* (111) face of bare gold, ordered monolayer of the alcohol C4H10O (R-OH → RO* + ½ H2, R = butyl), 5.49 × 10¹⁴ molecules/cm², 2 per cell: rev-vdW-DF2 (remark: this kind of calculation missed its lab check; without the herringbone reconstruction) ML thickness (top atom of uncoated substrate to top atom of film, leaving out H) 6.1 Å
* monoclinic HfO2 (space group P21/c), Sc on Hf's site next to Zr on Hf's site, charge +1, spin 1, about C1 symmetry, nucleus: Zr with 7 O at 2.04 to 2.28 Å, part of the defect, 4.53 Å from the atom with the most spin: HSE (remark: the isotropic part is numerically unsure by about 3 MHz; the isotropic part lacks core polarization) ⁹¹Zr isotropic hyperfine coupling constant 0.98 MHz
* Ga–N bond cleavage in GaCl<sub>2</sub>(H<sub>2</sub>O)-NHGa(OH)<sub>2</sub>(H<sub>2</sub>O) (a cluster model of GaN) by F⁻ in aqueous solution, explicit solvation by 3 further H2O, 1 mol dm⁻³ etchant, mechanism in which the metal first coordinates the new ligand: ωB97M-V/C-PCM//B3LYP-D4 (remark: this method missed its lab check; the change with temperature is unreliable; the metal has fewer neighbors than in many solids, so may react far more easily than its film; the metal may hold too few waters; ωB97M-V's barriers on metals are below measured ones; forms with a further bridge, which can be much lower, were left out) log₁₀(k<sub>TST</sub>/s⁻¹) per bond (80 °C, [etchant] = 1 M) 7.1
* interstitial H in amorphous In-Ga-Mg oxide (In:Ga:Mg = 1:1:1), charge +1, as a hydroxyl whose O is bonded to Mg at 1.97 Å, In at 2.14 Å, with the next O 1.6 Å from H: r²SCAN (remark: a learned potential made the glass; this method's wavenumbers just missed their lab check) harmonic O-H stretching frequency 3165 cm^-1, d_O-H 0.991 Å, Q<sub>B</sub>(H) 0.62 e
* GaN, complex formed by iron replacing gallium and zinc replacing gallium (Fe<sub>Ga</sub>–Zn<sub>Ga</sub>), spin state with total moment 4 μB for defect charge 0 and 5 μB for defect charge -1, metastable form of the defect at charge 0: DD-r2SCAN (remark: such values missed their lab check) Franck–Condon energy E<sub>FC</sub> in final charge state 0, from the ground-state geometry of initial charge state -1 0.35 eV, S<sub>HR</sub> in charge state 0, from the geometry of charge state -1 7.2, effective mode energy in charge state 0, one-dimensional 0/-1 configuration coordinate 36 meV, Franck–Condon energy E<sub>FC</sub> in final charge state -1, from the ground-state geometry of initial charge state 0 0.45 eV, S<sub>HR</sub> in charge state -1, from the geometry of charge state 0 8.6, effective mode energy in charge state -1, one-dimensional 0/-1 configuration coordinate 43 meV
* a-InGaO (In:Ga = 1:5), Ga atom (neighbours O at 1.76, 1.83 and 1.92 Å; H at 1.67 Å; nearest metal Ga at 3.07 Å; 1.67 Å from the defect) at an O vacancy holding one H (charge +1; as H on metal; the missing O was bonded to 1 In and 2 Ga; nearest metals Ga at 1.6 Å, Ga at 2.0 Å, In at 2.5 Å, Ga at 3.3 Å and Ga at 3.6 Å): r2SCAN ΔSCF (remark: not checked against measurements; a learned potential made the glass; without the cell's charged background, about 0.2 eV higher per unit of positive charge) ΔBE(Ga 2p) relative to the Ga mean in the defect-free film -0.13 eV
* free-standing ZrO<sub>2</sub> slab (parent phase: polar orthorhombic Pca21, orientation: (111), cation layers: 6), polar axis c, with 1 × (OH⁻ added on the positive face and H⁺ added on the negative face), doped with 2 N for O and 1 O vacancy per 46 Å² cell, dopants in the outermost cation layer at the polarization's positive face: r2SCAN on r2SCAN+rVV10 geometries (remark: not checked against measurements; includes a lasting rearrangement of the host) N solution energy E<sub>sol</sub> (NH<sub>3</sub> as source, H<sub>2</sub>O as by-product) 2.094 eV per N
* hexagonal La<sub>2</sub>O<sub>3</sub>, iron replacing lanthanum (Fe<sub>La</sub>), spin-polarized, total moment 5 μB at charge state 0 and 4 μB at charge state -1: r2SCAN + one-dimensional multiphonon theory with HSE06 coupling (remark: the carrier changes its orbital on the way; one vibration describes it poorly; from an extrapolated curve; other routes probably dominate; such values missed their lab check badly, and real capture can be far faster) electron capture cross section by direct multiphonon emission at 300 K for the defect in charge state 0 1.2e-17 cm²
* Ir(111), with a quarter layer of O in fcc hollows (2×2), N atom (bonded to H and 2 C, and to Ir of the surface; donating an H bond to O) of intact adsorbed HNEt2, coverage 0.98 per nm²: PBEsol ΔSCF on r2SCAN+rVV10 geometries (remark: not checked against measurements) core-level N 1s binding-energy shift (relative to N bonded to H and 2 C in gaseous HNEt2, after adding the adsorbate-free surface's work function) 0.62 eV
* Y interstitial in a-La<sub>2</sub>O<sub>3</sub>, midgap Fermi level: HSE06 on r2SCAN geometries (remark: not checked against measurements; a learned potential made the glass) thermodynamically stable charge state 3 e
* bare GaAs (110) slab subjected to −3.0% in-plane strain, neutral Si atom on Ga's site, surface supercell of 1.27 nm²: HSE06-D3(BJ)//r2SCAN+rVV10 (remark: r2SCAN+rVV10 missed its lab check) total-energy difference E<sub>surface</sub> layer − E<sub>6th</sub> layer -0.90 eV, segregation energy from the sixth atomic layer to the third atomic layer, negative if favourable -0.39 eV
* Al(CH<sub>3</sub>)<sub>3</sub>I* dissociation to Al(CH<sub>3</sub>)<sub>3</sub>* + I* on the (110) face of Al-terminated D0₂₃ (ZrAl3-type) ZrAl<sub>3</sub>: optB88-vdW//rev-vdW-DF2 (remark: the same calculation in rev-vdW-DF2 missed its lab check; an adsorbate has partly split; only an estimate, as no saddle converged) forward barrier E<sub>a</sub>,fwd, referenced to the adsorbed reactant 0.13 eV
* alpha-quartz GeO2 (space group P3121), interstitial F, in the lowest form on its migration path: r²SCAN (remark: a rival form or path lies close; not checked against measurements) P<sub>min</sub> (q = +1, E<sub>F</sub> at VBM), lowest principal value of the elastic dipole tensor P<sub>ij</sub> (P > 0 for expansion) 0.7 eV, middle eigenvalue of the elastic dipole tensor, charge state +1, E<sub>F</sub> at the valence band maximum (positive for lattice expansion) 1.8 eV, largest elastic dipole eigenvalue at charge +1, Fermi energy at the valence-band maximum (positive if the lattice expands) 3.1 eV
* product complex of the gas-phase reaction Hf(CH3O)(MeCp)2(CH3) + HOSiH2OSiH2OH → Hf(OSiH2OSiH2OH)(CH3O)(MeCp)(CH3) + MeCpH, singlet; path: direct proton transfer from the second OH; second reactant: a molecular model of a pair of neighbouring silanols; surface modeled: silica; MeCpH: 1-methylcyclopentadiene: ωB97M-V//ωB97X-D3(BJ) (remark: not checked against measurements) relative enthalpy ΔH at 298 K (isolated reactants taken as zero) -78.8 kJ/mol
* S<sub>3</sub>SeZn<sub>4</sub> (space group P-43m, #215), arsenic replacing sulfur (As<sub>S</sub>), ordered phase of the alloy: DD-RSH-CAM (remark: this method missed its lab check on levels) zero-phonon energy for electron capture at a centre of charge 0 2.27 eV, reorganisation energy λ for electron capture by a centre of charge 0 0.56 eV, average phonon energy ⟨ħω⟩ for electron trapping at a defect of charge 0 25 meV, lower bound to the Huang-Rhys S factor for electron capture at a centre in charge state 0 22.3, configuration-coordinate crossing-point barrier for electron capture by the 0 charge state 1.31 eV, peak emission energy E<sub>em</sub> for electron capture at charge 0 (if radiative) 1.71 eV
* OZn, palladium replacing zinc (Pd<sub>Zn</sub>), charge +2, spin 1, about C3v symmetry, nucleus: O with 1 Pd at 2.00 Å and 3 Zn at 2.01 to 2.06 Å, 2.0 Å from the atom with the most spin, mean of 3 alike: HSE principal component of A(¹⁷O) with the smallest absolute value 1.71 MHz, intermediate-magnitude principal value of the ¹⁷O hyperfine tensor -18.3 MHz, principal component of A(¹⁷O) with the largest absolute value -59.3 MHz, core correction A<sub>1c</sub> to the ¹⁷O Fermi-contact hyperfine coupling 22.9 MHz